Computed values

## Al(CH$_2$CHCH$_2$)I adsorbed on the Al/Ir-terminated IrAl(110) surface
rev-vdW-DF2 results
shortest bond from adsorbate Al to surface Ir: 2.51 Å
shortest bond from adsorbate Al to surface Al: 2.67 Å
shortest bond from adsorbate C to surface Ir: 2.20 Å
longest C-C bond length within the adsorbate: 1.51 Å
Al-C bond length within the adsorbate: 2.08 Å
Al-I bond length within the adsorbate: 2.54 Å